Calculated properties

Q: What does SOGGA give for K2HgBr2Cl2 (space group No. 12) (remark: doubtful: it includes the strain energy of another functional's geometry)?
A: The mixing enthalpy with respect to C2/m K2HgCl4 and C2/m K2HgBr4 is 1.799 meV per atom.